{"formula": "MgMnRu4Ga2", "sg": "P4/mmm", "case": "P4/mmm order with 33% unlike pairs", "xc": "r2SCAN", "remark": "doubtful: it includes the strain energy of another functional's geometry", "energy relative to the P4/mmm order with 100% unlike pairs [meV/atom]": 43.88}